{"compound": "B1 OZn", "system": "uniaxial ε_[111] = -1.5%, ε⊥ = 0", "method": "vdW-DF-cx", "E_strained − E_unstrained [meV atom⁻¹]": 1.978, "uniaxial tensile stress (negative in compression) [GPa]": -3.761}